{"compound": "rhombohedral PbSnTe2", "space_group": "No. 166", "method": "r2SCAN with spin-orbit coupling", "E_inv (r2SCAN, negative for inverted bands) [eV]": 0.02}
{"compound": "rhombohedral HgGaAsS", "space_group": "No. 160", "method": "r2SCAN meta-GGA", "volume [Å3/atom]": 24}